orthorhombic MnSiO3 (Pmma)
functional: rVV10
remark: not the ground state
lowest zone-center optical phonon frequency (negative if imaginary): -64.60 1/cm